Task: estimate the r²SCAN+rVV10 result for Hf0.5Zr0.5O2:Y (Pca2₁, 6.25% cation-site substitution, 1.56% of O sites vacant for charge balance) ((001) film, -3% epitaxial strain, one Hf15Zr15Y2O63 SQS supercell).
Answer: average dynamical charge of Y, Born (transverse) 4.02 e, average dynamical charge of Hf, Born (transverse) 5.22 e, average dynamical charge of Zr, Born (transverse) 5.31 e and average dynamical charge of O, Born (transverse) -2.63 e

Q: What does RPBE//rev-vdW-DF2 give for the carbon-depositing step CCHCHCCC* → CCHCHCC* + C* on the (10-11) face of ruthenium?
A: The ETS − EIS, with the adsorbed reactant as initial state is 1.22 eV.

Q: What does HSE06 on r²SCAN geometries give for an O atom (neighbours Zn at 2.00 Å (which has 4 O), In at 2.11 Å (5 O), In at 2.17 Å (5 O), In at 2.26 Å (4 O); 2.55 Å from the defect) at an O vacancy holding one H (charge 0; as H on metal; the missing O was bonded to 2 In and 2 Zn; nearest metals In at 1.8 Å, In at 2.0 Å, In at 2.5 Å, Zn at 2.5 Å and Zn at 2.8 Å) in amorphous mixed oxide of indium, gallium and zinc in the atomic proportions 5:1:6 (remark: a learned potential made the glass; it may ionize in a larger cell; this form is never the stable one in HSE06)?
A: The Ns↑ − Ns↓ in the atom's PAW sphere is 0.005 electrons and the α minus β p-electron population in the atom's PAW sphere is 0.042 electrons.

Q: What does r²SCAN give for an additional aluminum atom in the amorphous La2Si2O7 matrix (q = +2, average of the lowest-energy sites of the cells) (remark: this method missed its lab check; a learned potential made the glass; charge or spin leaves the guest in some cells)?
A: The distance from Al to its nearest neighbor is 1.76 angstrom.

Q: What does HSE06 on r²SCAN geometries give for an O atom (bonded to 1 In, 1 Ga and 1 Zn; 3.15 Å from the defect) at interstitial H (charge -1; as H on metal; nearest metals Zn at 1.7 Å, Ga at 1.8 Å, Ga at 3.0 Å, Zn at 3.3 Å and Ga at 3.3 Å) in amorphous InGaZnO4 (cooled at 3 K/ps) (remark: such values missed their lab check; a learned potential made the glass; usually not the lowest form at this charge; includes a lasting rearrangement of the glass)?
A: The oxygen-17 quadrupolar coupling C_Q is 5.42 MHz.

Q: What does PBE0-D3(BJ)/SMD//B3LYP-D4 with 12 explicit outer waters give for the reaction [B(OH)4]⁻ + C2H4O2 ⇌ [B(C2H3O2)(OH)3]⁻ + H2O in aqueous solution (ligand, in any protonation state: acetate) (remark: not checked against measurements, and ωB97M-V/SMD's mean absolute error on binding constants is 1.8 log units)?
A: The base-10 logarithm of the equilibrium constant at 25 °C is 0.7.

Q: What does TASK on r²SCAN geometries give for ZnO (P63mc) with Mo on 2.78% of the Zn sites (1.2×10²¹ cm⁻³) (periodic array of neutral dopants, at the undoped r2SCAN lattice, site symmetry 3m, no spin-orbit coupling) (remark: not checked against measurements; dopant states pin the Fermi level, so the carrier count is an estimate)?
A: The computed mean energy of the majority-spin Mo d level in the gap (above the valence band edge) is 1.30 eV, the computed bottom of the majority-spin Mo d level in the gap (above the valence band edge) is 1.28 eV, the computed top of the majority-spin Mo d level in the gap (above the valence band edge) is 1.33 eV, the filling of the majority-spin Mo d level in the gap is 100 % and the share on Mo of the majority-spin Mo d level in the gap is 70 %.

Task: estimate the optB88-vdW on rev-vdW-DF2 geometries result for an ordered monolayer of the thiol C8H18S (R-SH → RS* + H*, R = octyl, H* on a surface anion) on clean anatase TiO2(101) surface (remark: not checked against measurements; a small difference, which magnifies errors; at one density or more, protons moved, so the layer isn't quite the equation's product).
Answer: incremental reaction energy per added molecule (2.58 → 3.45 nm⁻², negative if exothermic) -1.6 eV and incremental reaction energy per added molecule (3.45 → 5.17 nm⁻², negative if exothermic) -1.7 eV

Task: estimate the ωB97M-V/SMD//B3LYP-D4 result for the aqueous cleavage of the Si-Si bond of SiH2(OH)-SiH2SiH3 (a cluster model of silicon) by HF2⁻ (3 further explicit waters, etchant at 1 mol/L, associative path) (remark: this method missed its lab check).
Answer: Gibbs energy change ΔG for forming the prereaction complex from the separated reactants at 25 °C 19.6 kJ/mol, G_rel of the 1st TS (forming Si–F bond, 25 °C, zero at separated reactants) 49.2 kJ/mol, free-energy difference at 25 °C (first intermediate, an adduct, minus separated reactants) 31.0 kJ/mol, G_rel of the second TS (Si–Si bond rupture, 25 °C, zero at the isolated reactants) 53.1 kJ/mol, Gibbs free energy of the second intermediate (bond cleaved, new group on the central atom) relative to the separated reactants at 25 °C 38.0 kJ/mol and Gibbs free energy of TS3 (2 H transfers) relative to the separated reactants at 25 °C 47.7 kJ/mol

Task: estimate the r²SCAN+rVV10 result for HNEt2 adsorbed on Si(100)-(2×1), with one H on each dimer atom (non-dissociative adsorption, θ = 0.85 nm⁻²) (remark: not checked against measurements).
Answer: adsorption energy (negative if bound) -0.35 eV

Q: What does LDA give for Pb-doped m-Hf0.5Zr0.5O2 (P21/c), 3.12 cat% Pb, with 1.56% compensating O vacancies (fully relaxed, single Zr16Hf15PbO63 SQS) (remark: not checked against measurements)?
A: The minimum pseudocubic lattice parameter is 5.058 angstrom, the intermediate-length cell edge in the pseudocubic setting is 5.182 angstrom and the pseudocubic long-axis length is 5.224 angstrom.

Task: estimate the PBEsol on HSE06 geometries result for interstitial O next to interstitial O in beta-Si3N4 in P63/m (charge -1, spin 1/2, about C1 symmetry, nucleus: Si with 1 O at 1.59 Å and 3 N at 1.69 to 1.71 Å, 1.71 Å from the atom with the most spin) (remark: the isotropic part lacks core polarization).
Answer: isotropic ²⁹Si hyperfine parameter A_iso 12.9 MHz and b(²⁹Si) (A∥ = a + 2b) -2.16 MHz

Task: estimate the r²SCAN+rVV10//rev-vdW-DF2 result for AlH(CH3)2Br_ads → AlH(CH3)2_ads + Br_ads on aluminum-terminated Al3Ta(110) (remark: the same calculation in rev-vdW-DF2 missed its lab check; the barrier may be too low, as DFT didn't follow the whole path).
Answer: ETS − EIS, with the adsorbed reactant as initial state 0.40 eV

Q: What does transition-state theory on optB88-vdW//r²SCAN+rVV10 give for the reaction HfCl4 → HfCl3* + Cl* at a full inhibitor layer of butylphosphonic acid (bound by BuPO3H2 → PC4H10O3* + ½ H2; 5.9 per nm²) on bare Mo(110) surface (1.54 nm² slab cell, gas phase at 10 Pa) (remark: not checked against measurements; a higher saddle may lie on the way; a product has no bond to the surface, and might desorb; an inhibitor lifts off the surface, over an unknown barrier; from a constrained structure, not a true saddle; includes a rearrangement of the surface; the inhibitors move aside, over an unknown barrier; the top may be a constrained point on the way into the layer; with estimated vibrations)?
A: The log10 of the rate constant of the reverse reaction in s⁻¹ at 250 °C is -0.4.

Q: What does ωB97M-V//ωB97X-D3(BJ) give for the gas-phase dissociation ZrCl2(OMe)⁻ → ZrCl(OMe) + Cl⁻ (remark: not checked against measurements; a ground state's spin is unsure)?
A: The energy of dissociation at 0 K is 2.78 eV.

Task: estimate the r²SCAN+rVV10//rev-vdW-DF2 result for splitting of Rh(CH2CHCH2)3* into Rh(CH2CHCH2)2* and CH2CHCH2* on the (111) face of rhodium with preadsorbed hydrogen at 12.7 × 10¹⁴ cm⁻² (slab area 1.57 × 10⁻¹⁴ cm² per cell) (remark: the same calculation in rev-vdW-DF2 missed its lab check on clean surfaces' barriers; any barrier to entering the layer is left out; DFT didn't follow the whole path; the slab's lower magnetic state isn't used).
Answer: transition-state energy relative to the gas-phase reactant -1.23 eV

Q: What does B2GP-PLYP-D3(BJ)//ωB97X-D3(BJ) give for the gas-phase dissociation RuCp(allyl) → Ru(allyl) + Cp (remark: not checked against measurements)?
A: The bond dissociation energy at 0 K is 4.66 eV.

Task: estimate the r²SCAN-D4//ωB97X-D3(BJ) result for the gas-phase dissociative ionization e⁻ + PH2(NMe2) → PH(NMe2)⁺ + H + 2 e⁻ (remark: not checked against measurements).
Answer: Eth (thermochemical, 0 K) 9.78 eV

Task: estimate the r²SCAN+rVV10 result for a free-standing (110) film of 8 cation layers cut from polar orthorhombic (Pca21) ZrO2 (polar axis c, with 5 H2O taken up on each face per 37 Å² cell) (remark: not checked against measurements).
Answer: E_rel w.r.t. monoclinic P21/c bulk and H2O(g) at 0 K -239.2 meV per cation and energy of the parent bulk crystal relative to the bulk monoclinic (P21/c) phase 34.8 meV per cation

Task: estimate the ωB97M-V//ωB97X-D3(BJ) result for an intermediate (INT) between the reactants MoOF4 + BCl3 and the addition product Mo(BCl2O)ClF4 in the gas phase (singlet, both breaking and forming bonds present) (remark: not checked against measurements).
Answer: enthalpy relative to the separated reactants at 298 K 46.2 kJ/mol

Task: estimate the ωB97M-V//ωB97X-D3(BJ) result for the gas-phase dissociation CF2=CH → CF2C + H (parent molecule: 2,2-difluorovinyl radical) (remark: not checked against measurements).
Answer: bond dissociation energy at 0 K 4.28 eV

Task: estimate the r²SCAN-D4//ωB97X-D3(BJ) result for the gas-phase dissociative ionization e⁻ + NiCpH → NiCp⁺ + H + 2 e⁻ (remark: not checked against measurements).
Answer: Eth (thermochemical, 0 K) 9.74 eV

Q: What does r²SCAN give for V_O in amorphous Ga-Zn-O (Ga:Zn = 1:5 at. ratio) (remark: a learned potential made the glass; not checked against measurements; the RPA puts such levels lower in energy)?
A: The standard deviation among sites of the thermodynamic charge transition level (+2/0) is 0.31 eV, the site-to-site standard deviation of the +2/0 thermodynamic transition level, allowing any energy-lowering hop in each charge state is 0.27 eV and the site-to-site spread (SD) of the +2/0 CTL, both charge states held at one site is 0.28 eV.

Q: What does r²SCAN give for an O atom (bonded to 1 In, 1 Ga and 2 Zn; 3.29 Å from the defect) at interstitial H (charge -1; as a hydroxyl; nearest metals Zn at 2.5 Å, Ga at 2.5 Å, In at 2.8 Å, Zn at 2.8 Å and In at 3.0 Å) in amorphous mixed oxide of indium, gallium and zinc in the atomic proportions 2:2:1 (remark: not checked against measurements; a learned potential made the glass; metals trap two of the electrons, and in HSE06 such forms are almost never as stable as charge +1; without the cell's charged background, about 0.2 eV higher per unit of positive charge; with the core hole its sign may differ)?
A: The initial-state chemical shift of the O 1s binding energy from its mean in the defect-free film is 0.67 eV and the initial-state ΔBE(O 1s) vs. the same atom without the defect is -0.24 eV.

Task: estimate the RPBE on r²SCAN geometries result for Fe on Cu's site in CuAl2 in I4/mcm (rich limits set by the pure elements or spontaneous vacancies, ignoring other compounds) (remark: not checked against measurements).
Answer: dissolution energy of Fe from bulk Fe (Cu-rich) -0.14 eV and dissolution energy of Fe from bulk Fe (Al-rich) -0.60 eV

Q: What does r²SCAN give for an O atom (bonded to 2 In, 1 Ga and 1 Zn; 2.85 Å from the defect) at interstitial H (charge +1; as a hydroxyl; nearest metals Ga at 2.3 Å, Zn at 2.5 Å, In at 2.6 Å, In at 2.9 Å and Ga at 2.9 Å) in amorphous mixed oxide of indium, gallium and zinc in the atomic proportions 1:3:6 (remark: such values missed their lab check; a learned potential made the glass)?
A: The oxygen-17 quadrupolar coupling C_Q is 3.33 MHz and the asymmetry parameter η of the electric field gradient tensor is 0.29.

Task: estimate the r²SCAN with HSE06 band edges result for an interstitial O atom in orthorhombic Ta3N5 (remark: a further charge may be stable; a lower state may be missing).
Answer: highest stable defect charge state 0.00 e and minimum stable charge q_min -2 e

Q: What does r²SCAN-D4//ωB97X-D3(BJ) give for the gas-phase dissociation iPr-amd → (CH3)2CHNCNCH(CH3)2 + CH3 (parent molecule: the neutral radical of the N,N'-diisopropylacetamidinato ligand) (remark: not checked against measurements)?
A: The bond dissociation energy at 0 K is 0.96 eV.

Task: estimate the HSE06 on r²SCAN geometries result for an O atom (neighbours Ga at 1.85 Å (which has 3 O), In at 2.17 Å (6 O), In at 2.22 Å (6 O); 3.18 Å from the defect) at an O vacancy (charge +1; the missing O was bonded to 2 In, 1 Ga and 1 Zn; nearest metals Ga at 1.8 Å, In at 2.2 Å, In at 2.6 Å, Zn at 2.7 Å and Ga at 3.7 Å) in amorphous In-Ga-Zn oxide (In:Ga:Zn = 3:1:2) (remark: not checked against measurements; a learned potential made the glass; it may ionize in a larger cell; this form is never the stable one in HSE06).
Answer: oxygen-17 isotropic hyperfine coupling (HFC) -47.6 MHz, principal value of A(¹⁷O) with the smallest magnitude -36.8 MHz, ¹⁷O hyperfine tensor eigenvalue of second-largest magnitude -37.5 MHz and largest-magnitude principal value of the ¹⁷O hyperfine tensor -68.6 MHz

Q: What does HSE06 give for Hf0.5Zr0.5O2:Fe (Pca2₁, 6.25% cation-site substitution, 1.56% of O sites vacant for charge balance) (fully relaxed, single Hf15Zr15Fe2O63 SQS) (remark: not checked against measurements)?
A: The ε∞ (mean) is 4.57.

Task: estimate the HSE06 on r²SCAN geometries result for SiGe (F-43m) with Sn replacing 1.56% of the Ge atoms (3.7×10²⁰ cm⁻³) (ordered alloy, neutral dopants in a periodic supercell, undoped r2SCAN lattice parameters, without SOC) (remark: not checked against measurements).
Answer: CBM-referenced L-valley energy of the dopant-free host 0.427 eV and change in L-valley energy upon doping, measured from the conduction band edge 0.002 eV

Q: What does r²SCAN+rVV10 give for a cluster of 4 Mo atoms on the clean (100) surface of distorted cubic TaN (unreacted with the surface) (remark: this method missed its lab check; rests on an intact structure that is metastable against reacting with the surface; the program warned about an electronic state; the slab's magnetism may be an artefact; a soft, vacancy-free slab, unlike the real crystal)?
A: The energy of the heaped or upright form less the flat-lying form is 2.06 eV.